r²SCAN+rVV10 with HSE06 band edges predicts that the baddeleyite-structured ZrO$_{2}$(−111)–Ir(111) interface has an electron injection barrier of 2.15 eV.